DFT results

| compound | space group | theory | remark | ratio of the lattice thermal conductivity in HSE06 at 300 K in the best direction to that in the worst | lattice thermal conductivity in HSE06 at 300 K in the worst direction [W/(m K)] | mean lattice thermal conductivity at 300 K by the Boltzmann equation in HSE06 [W/(m K)] |
|---|---|---|---|---|---|---|
| BaSr<sub>2</sub>Y<sub>2</sub>Cu<sub>2</sub>PtO<sub>10</sub> | Cm | Boltzmann equation in the hybrid HSE06 | without scattering by spins | 1.58 | 1.53 | 2.09 |
| Ti2VO5 | C2/c | Boltzmann equation in the hybrid HSE06 | without scattering by spins, k-mesh untested | 1.23 | 8.17 | 8.99 |
| Bi2CuFeO6 | R3 | Boltzmann equation in the hybrid HSE06 | without scattering by spins, k-mesh untested | 1.38 | 2.53 | 3.18 |
| Sr<sub>2</sub>CuF<sub>6</sub> | Cmce | Boltzmann equation in the hybrid HSE06 | without scattering by spins | 1.1 | 2.43 | 2.54 |
| MnSiO<sub>3</sub> | C2/c | Boltzmann equation in the hybrid HSE06 | without scattering by spins | 2.9 | 1.69 | 2.79 |